First-principles data

r2SCAN meta-GGA gives AlN in the NaCl (B1) structure containing 8.33% lithium and 8.33% tantalum on the metal sites (stress-free, one quasi-random Al40Li4Ta4N48 cell) (remark: the same calculation in r2SCAN+rVV10 missed its lab check) an energy relative to the wurtzite phase of 141.3 meV per formula unit.

DFT (PBEsol) predicts that (Ca, Sn) co-doped layered hexagonal AlN with 4.17% Ca and 4.17% Sn on the cation sites, layers held flat (stress-free, one quasi-random Al44Ca2Sn2N48 cell) (remark: not checked against measurements) has an energy relative to the wurtzite phase of 197.2 meV per formula unit.

DFT (PBEsol) predicts that Zn+Hf co-substituted Al0.67Sc0.33N in the zinc blende structure (cation site fractions: Zn 8.33%, Hf 8.33%) (stress-free, one quasi-random Al24Sc16Hf4Zn4N48 cell) (remark: not checked against measurements) has an energy relative to the wurtzite phase of 115.2 meV per formula unit.

DFT (PBEsol) predicts that AlN in the NaCl (B1) structure containing 8.33% boron and 8.33% lanthanum on the metal sites (stress-free, one quasi-random Al40B4La4N48 cell) (remark: the same calculation in r2SCAN+rVV10 missed its lab check) has an energy relative to the wurtzite phase of 334.0 meV per formula unit.

HSE06 on r²SCAN+rVV10 geometries gives layered hexagonal (held flat) AlN with Mg on 25% of the cation sites and Zr on 25% of the cation sites, with the dopants filling adjacent basal planes in turn (stress-free, Al24Mg12Zr12N48 cell) (remark: not checked against measurements) an energy relative to the wurtzite phase of 15.8 meV per formula unit.

r²SCAN+rVV10 predicts that GaN in the NaCl (B1) structure containing 4.17% calcium and 4.17% tin on the metal sites (stress-free, one quasi-random Ga44Ca2Sn2N48 cell) (remark: this method missed its lab check) has an energy relative to the wurtzite phase of 781.3 meV per formula unit.

DFT (PBEsol) predicts that layered hexagonal (held flat) Al0.75Sc0.25N with Zn on 4.17% of the cation sites and Hf on 4.17% of the cation sites (stress-free, one quasi-random Al32Sc12Hf2Zn2N48 cell) (remark: not checked against measurements) has an energy relative to the wurtzite phase of 59.8 meV per formula unit.

HSE06 on r²SCAN+rVV10 geometries gives (Mg, Ge) co-doped layered hexagonal GaN with 8.33% Mg and 8.33% Ge on the cation sites, layers held flat (stress-free, one quasi-random Ga40Mg4Ge4N48 cell) (remark: not checked against measurements) an energy relative to the wurtzite phase of 437.8 meV per formula unit.

r2SCAN meta-GGA gives cubic rocksalt (B1) Zn0.67Mg0.33O doped with zirconium on 4.17% of the cation sites, charge-balanced by vacancies on 4.17% of the cation sites (stress-free, one quasi-random Zn28Mg16Zr2O48 cell) (remark: the same calculation in r2SCAN+rVV10 missed its lab check) an energy relative to the wurtzite phase of 9.8 meV per formula unit.

r2SCAN meta-GGA predicts that Li+Al co-substituted ZnO in the zinc blende structure (cation site fractions: Li 8.33%, Al 8.33%) (stress-free, one quasi-random Zn40Li4Al4O48 cell) (remark: not checked against measurements) has an energy relative to the wurtzite phase of -1.5 meV per formula unit.

HSE06 on r²SCAN+rVV10 geometries predicts that Li+Ti co-substituted AlN in the zinc blende structure (cation site fractions: Li 2.08%, Ti 4.17%) (stress-free, one quasi-random Al45Ti2LiN48 cell) (remark: not checked against measurements) has an energy relative to the wurtzite phase of 63.5 meV per formula unit.

HSE06 on r²SCAN+rVV10 geometries gives zincblende Al0.67Sc0.33N containing substitutional Si (4.17 at.%, cation basis) and C (4.17 at.%, anion basis) (stress-free, one quasi-random Al30Sc16Si2C2N46 cell) (remark: not checked against measurements) an energy relative to the wurtzite phase of 106.4 meV per formula unit.